Computed values

Q: What does r²SCAN+rVV10 give for K3TeCl (Pnma)?
A: The volumetric mass density is 2.44 g/cm³, the energy above the convex hull of competing phases is 39 meV atom⁻¹ and the atomization energy per atom is 2.92 eV atom⁻¹.

Q: What does r²SCAN give for tetragonal Ba$_3$Ti$_2$O$_7$ (I4/mmm, tetragonal)?
A: The volumetric mass density is 6.01 g/cm³, the energy above the convex hull of competing phases is 7 meV atom⁻¹ and the atomization energy per atom is 6.28 eV atom⁻¹.

Q: What does r²SCAN give for Sr6P3N (R-3)?
A: The volumetric mass density is 3.31 g/cm³, the energy above the convex hull of competing phases is 39 meV atom⁻¹ and the atomization energy per atom is 3.68 eV atom⁻¹.

Q: What does r²SCAN give for monoclinic LiCd$_2$InS$_4$ (Cm, monoclinic)?
A: The volumetric mass density is 4.07 g/cm³, the energy above the convex hull of competing phases is 21 meV atom⁻¹ and the atomization energy per atom is 3.19 eV atom⁻¹.

Q: What does r²SCAN give for trigonal Hf$_5$N$_4$ (P-3m1, trigonal)?
A: The volumetric mass density is 13.61 g/cm³, the energy above the convex hull of competing phases is 21 meV atom⁻¹, the atomization energy per atom is 7.39 eV atom⁻¹ and the density of states at the Fermi level is 0.31 per eV per atom.

Q: What does r²SCAN+rVV10 give for orthorhombic K$_2$AgVS$_4$ (Fddd, orthorhombic)?
A: The volumetric mass density is 2.99 g/cm³, the energy above the convex hull of competing phases is -12 meV atom⁻¹ and the atomization energy per atom is 3.89 eV atom⁻¹.

Task: estimate the r²SCAN result for rhombohedral Ce$_3$Pt$_4$ (R-3, rhombohedral).
Answer: volumetric mass density 12.83 g/cm³, energy above the convex hull of competing phases 4 meV atom⁻¹, atomization energy per atom 6.13 eV atom⁻¹ and density of states at the Fermi level 1.30 per eV per atom

Q: What does r²SCAN+rVV10 give for cubic CaY$_2$O$_4$ (Fd-3m, cubic)?
A: The volumetric mass density is 4.27 g/cm³, the energy above the convex hull of competing phases is 67 meV atom⁻¹ and the atomization energy per atom is 6.86 eV atom⁻¹.

Task: estimate the r²SCAN result for La3Pd2Al9 (Immm).
Answer: volumetric mass density 5.07 g/cm³, energy above the convex hull of competing phases 45 meV atom⁻¹, atomization energy per atom 4.37 eV atom⁻¹ and density of states at the Fermi level 0.33 per eV per atom

Task: estimate the GGA-PBEsol result for cubic ScCu$_4$Sn (F-43m, cubic).
Answer: volumetric mass density 8.08 g/cm³, energy above the convex hull of competing phases 60 meV atom⁻¹ and density of states at the Fermi level 0.67 per eV per atom

Q: What does r²SCAN give for monoclinic Ho$_2$C$_2$Se (C2/c, monoclinic)?
A: The volumetric mass density is 8.06 g/cm³, the energy above the convex hull of competing phases is 37 meV atom⁻¹ and the density of states at the Fermi level is 0.25 per eV per atom.

Q: What does r²SCAN+rVV10 give for tetragonal Ca$_2$Au$_2$Bi (P4/mbm, tetragonal)?
A: The volumetric mass density is 9.24 g/cm³, the energy above the convex hull of competing phases is 41 meV atom⁻¹, the atomization energy per atom is 3.72 eV atom⁻¹ and the density of states at the Fermi level is 0.31 per eV per atom.